First-principles data

Q: What does PET-OMat-S+D3(BJ) (machine-learned potential) give for MgAg2SiTe4 (I-42m)?
A: The Voigt–Reuss–Hill shear modulus is 13.47 GPa, the isotropic Young's modulus in the Voigt–Reuss–Hill (VRH) scheme is 36.71 GPa, the C11 is 55.10 GPa, the C12 is 40.43 GPa, the C13 is 37.64 GPa and the C33 is 58.26 GPa.

Task: estimate the DFT-LDA result for ScNiCoIn (F-43m).
Answer: net spin moment 0.0 Bohr magnetons per atom